DFT-r2SCAN run on intermetallic Hf3CuAu2Zn3 (No. 189) finished: lightness (L*) = 80, CIELAB red-green coordinate a* = 2, b* (CIELAB color) = 7, colour coordinate C* (CIELAB) = 7